| Compound | System | Method | Remark | Segregation energy referenced to an interstitial site in bulk RuAl (negative values favor segregation) [eV] |
|---|---|---|---|---|
| interstitial H at the Σ5 (310)[001] symmetric tilt grain boundary in CsCl-type RuAl | most stable interstitial site, one solute atom per 0.84 nm² | r2SCAN meta-GGA | not checked against measurements | -0.46 |